Computed values

| Compound | System | Functional | Remark | Core-level N 1s binding-energy shift (relative to N bonded to 2 C and Nb in gaseous Nb(NtBu)(NEt2)3) [eV] | Initial-state part of the N 1s shift (relative to N bonded to 2 C and Nb in gaseous Nb(NtBu)(NEt2)3) [eV] | Final-state (screening) part of the N 1s shift (relative to N bonded to 2 C and Nb in gaseous Nb(NtBu)(NEt2)3) [eV] |
|---|---|---|---|---|---|---|
| α-cristobalite SiO2(101) with 4.9 single silanols per nm² | N atom (in C16H41N4Nb; bonded to H, 2 C and Nb; donating an H bond to O; N-C 1.49 Å, N-Nb 2.38 Å) of reacted Nb(NtBu)(NEt2)3 (turned into C16H41N4Nb (with H2 from the slab, on O)), coverage 0.61 per nm² | r²SCAN ΔSCF on r²SCAN+rVV10 geometries | not checked against measurements; other products may be lower | 2.70 | 2.64 | 0.06 |